Nb2Ni (#65), ordered Cmmm structure by LDA → density of states N(E) averaged over approximately EF ± 0.4 eV 1.102 states/eV per atom
Cd5Be2STe6 (#8) by GGA-PBEsol → enthalpy of formation -0.38 eV/atom
MnNiSe2O8 (#164) by MACE-MPA-0 (machine-learned potential) (remark: not the ground state) → lowest ω_opt(Γ) (< 0 if imaginary) 27.70 cm^-1
CsGeO6Br (#149), using the CsGeO6I cell parameters by HSE06 → theoretical minimum direct band gap 3.311 eV